First-principles data

Q: What does r2SCAN meta-GGA give for the fcc Cu Σ13 (320)[001] symmetric tilt grain boundary containing Au (replacing Cu at the most compressed boundary site, coverage of one solute atom per 0.69 nm²) (remark: this method missed its lab check)?
A: The energy change on moving the solute from a substitutional site in bulk Cu to the segregation site is 0.10 eV.

Task: estimate the r2SCAN meta-GGA result for W at the Cu(111)‖3C-SiC(111) coincidence interface, SiC being Si-terminated (substitution at the most compressed Cu site, coverage one solute per 0.72 nm², 13 and 9 surface cells matched, relative rotation 13.9°, SiC strained -1.4% and -1.4%) (remark: not checked against measurements; an idealized interface, with no sites tried inside the SiC).
Answer: energy change on moving the solute from a substitutional site in bulk Cu to the segregation site -0.29 eV

Q: What does r2SCAN meta-GGA give for titanium at the coincidence-lattice interface between the (111) face of Cu and the (110) face of W (1.11 nm² of interface per solute atom, supercell with 10:8 surface cells, rotation angle 5.3°, in-plane strains in W of -0.3% and -2.3%) (remark: not checked against measurements; an idealized interface, with no sites tried inside the W)?
A: The solute segregation energy to the lowest-energy site from a substitutional site in bulk Cu (negative if bound) is -0.55 eV.

Q: What does DFT (PBEsol) give for Cr at the Cu/TiN coincidence phase boundary with (111) planes facing each other and Ti-terminated TiN (A = 0.66 nm² per solute, coincidence lattice of 4:3 surface meshes, azimuthal rotation 30°, TiN strained by -2.4% and -2.4%) (remark: not checked against measurements; an idealized interface, with no sites tried inside the TiN)?
A: The solute segregation energy to the lowest-energy site from a substitutional site in bulk Cu (negative if bound) is -0.18 eV.

Task: estimate the r2SCAN meta-GGA result for F at the coincidence interface of Cu(111) with Ta-terminated rock-salt TaN(111) (substituting on the most compressed Cu site, one solute atom per 0.72 nm², matched at 13:9 surface cells, rotated by 13.9°, TaN strained by -2.3% and -2.3%) (remark: not checked against measurements; an idealized interface, with no sites tried inside the TaN; the partner has distorted).
Answer: energy change on moving the solute from a substitutional site in bulk Cu to the segregation site -1.38 eV

Q: What does r2SCAN meta-GGA give for Y at the coincidence interface of Cu(111) with bcc Ta(110) (occupying the Cu lattice site 3.1 Å from the boundary plane, 0.78 nm² of interface per impurity atom, 14:10 surface cell coincidence, in-plane misorientation 10.2°, Ta slab strained by 3.1% and -2.7%) (remark: not checked against measurements; an idealized interface, with no sites tried inside the Ta)?
A: The energy change on moving the solute from a substitutional site in bulk Cu to the segregation site is -0.52 eV.

Q: What does r²SCAN+rVV10 give for F dopant at the coincidence-site-lattice interface between Cu(111) and two stacked graphene sheets (most stable interstitial site, one solute atom per 0.66 nm², matched at 12:13 surface cells, rotated by 16.1°, graphene strained by -1.5% and -1.5%) (remark: not checked against measurements; an idealized interface, with no sites tried inside the graphene)?
A: The energy change on moving the solute from a substitutional site in bulk Cu to the segregation site is -2.08 eV.

Task: estimate the RPBE result for Ca at the coincidence interface of Cu(111) with β-Si3N4(0001) (one solute atom per 0.50 nm², matched at 9:1 surface cells, rotated by 0°, Si3N4 strained by -0.3% and -0.3%) (remark: not checked against measurements; an idealized interface, with no sites tried inside the Si3N4).
Answer: solute segregation energy to the lowest-energy site from a substitutional site in bulk Cu (negative if bound) -2.21 eV

Task: estimate the r2SCAN meta-GGA result for tellurium at the coincidence-lattice interface between the (111) face of Cu and the (0001) face of Ru (solute on the most open Cu site, 0.72 nm² per solute atom, 13:12 surface-cell match, 16.1° rotation, Ru strain -2.7% and -2.7%) (remark: not checked against measurements; an idealized interface, with no sites tried inside the Ru).
Answer: energy change on moving the solute from a substitutional site in bulk Cu to the segregation site -0.43 eV

Q: What does r2SCAN meta-GGA give for Ni at the coincidence interface of Cu(111) with Ta-terminated trigonal Ta2N(0001) (one solute atom per 0.72 nm², matched at 13:9 surface cells, rotated by 13.9°, Ta2N strained by -1.2% and -1.2%) (remark: not checked against measurements; an idealized interface, with no sites tried inside the Ta2N)?
A: The solute segregation energy to the lowest-energy site from a substitutional site in bulk Cu (negative if bound) is -0.26 eV.